{"formula": "Ba2MnRuO6", "sg": "R-3m", "case": "(01-12) surface", "xc": "DFT (r2SCAN)", "γ_surf [J/m^2]": 0.79}
{"formula": "NiSi16N31", "sg": "R3, rhombohedral", "xc": "DFT (r2SCAN)", "bulk modulus [GPa]": 331}
{"formula": "intermetallic Ni2Ir", "sg": "Immm, orthorhombic", "xc": "DFT (r2SCAN)", "atomic volume [A^3/atom]": 12.0}
{"formula": "indium molybdenum oxide In2MoO6", "sg": "P4_2/mnm, tetragonal", "xc": "r²SCAN+U+rVV10", "atomic volume [A^3/atom]": 12.2}
{"formula": "tetragonal Fe3B", "sg": "I-4, tetragonal", "xc": "DFT (r2SCAN)", "lowest antisite pair formation energy [eV]": 2.14}
{"formula": "samarium manganese rhodium oxide Sm2MnRhO6", "sg": "P2_1/c, monoclinic", "xc": "HSE06 (on a learned potential's structures, which DFT didn't relax again where its forces were small, with any size correction from that potential's own relaxations, and in HSE06's lattice)", "copper interstitial migration energy along the most favorable pathway (HSE06) [eV]": 1.009}
{"formula": "nickel vanadium oxide Ni2V4O9", "sg": "P-3c1, trigonal", "xc": "r²SCAN+rVV10", "magnetic moment per atom [μB/atom]": 0.13}
{"formula": "yttrium aluminum silicide YAl2Si2", "sg": "P-3m1, trigonal", "xc": "DFT (r2SCAN)", "mass per unit volume [g/cm^3]": 3.30, "energy above the lowest-energy combination of other phases [meV per atom]": -12, "cohesive energy [eV/atom]": 4.54, "N(EF) [per eV per atom]": 0.31}
{"formula": "Fe3Al2Si4", "sg": "Cmcm", "case": "(130) surface, no spin", "xc": "DFT (r2SCAN)", "γ_surf [J/m^2]": 2.19}
{"formula": "LaPr15I16O80", "sg": "C2, monoclinic", "xc": "DFT (r2SCAN)", "atomic volume [A^3/atom]": 14.9}
{"formula": "Y3IrO", "sg": "Cmcm", "case": "interstitial N", "xc": "DFT (r2SCAN)", "remark": "with one O atom pushed out of its site, with the framework broken", "binding energy of an extra nitrogen atom to the host lattice [eV]": 2.80}
{"formula": "scandium niobium carbide ScNb4C4", "sg": "I4/m, tetragonal", "xc": "RPBE", "remark": "−2.76 eV on another face", "O adsorption energy (RPBE) [eV]": -1.858}
{"formula": "cesium thulium cadmium telluride CsTmCdTe3", "sg": "Cmcm, orthorhombic", "xc": "r²SCAN+rVV10", "bulk modulus [GPa]": 23}
{"formula": "alpha-Hf(21-30) surface", "xc": "DFT (r2SCAN)", "γ_surf [J/m^2]": 2.08}
{"formula": "Cd2Pb2As3N", "sg": "C2, monoclinic", "xc": "r²SCAN+rVV10", "formation energy per atom [eV/atom]": 0.16}
{"formula": "TbAgSe2", "sg": "I41md", "xc": "DFT (r2SCAN)", "effective mass of electrons [m_0]": 0.23}
{"formula": "zirconium nickel nitride Zr4Ni2N", "sg": "Fd-3m, cubic", "xc": "DFT (r2SCAN)", "lowest antisite pair formation energy [eV]": 0.95}
{"formula": "Sc2GeS", "sg": "I41/amd", "xc": "DFT (r2SCAN)", "bulk modulus [GPa]": 90}
{"formula": "tantalum niobium selenide TaNb3Se2", "sg": "C2/m, monoclinic", "xc": "DFT (r2SCAN)", "bulk modulus [GPa]": 132}
{"formula": "Cu2Ga2Te3S", "sg": "C2, monoclinic", "case": "Va(Cu)^{0}, Cu-rich conditions", "xc": "r²SCAN+rVV10", "formation energy E_f [eV]": 0.17}
{"formula": "Ni2PtSn4", "sg": "C2/m", "xc": "r²SCAN+rVV10", "rigidity modulus [GPa]": 55, "elastic modulus [GPa]": 144}
{"formula": "CaPt4Si2", "sg": "Pnma", "xc": "DFT (r2SCAN)", "rigidity modulus [GPa]": 29, "elastic modulus [GPa]": 81}
{"formula": "barium samarium iron sulfide BaSm2FeS5", "sg": "I4/mcm, tetragonal", "case": "(112) surface plane", "xc": "RPBE", "remark": "on (112), C next to Fe, O to Fe and Sm", "Ea(CO2(g) dissociative adsorption, RPBE) [eV]": 1.181, "transition-state energy ETS for dissociative adsorption of CO2 with the RPBE functional [eV]": 1.18, "RPBE dissociative adsorption energy of CO2 (adjacent fragments) [eV]": 0.83}
{"formula": "mullite-type Bi2Ga4O9", "xc": "DFT (PBEsol)", "rigidity modulus [GPa]": 52, "elastic modulus [GPa]": 131}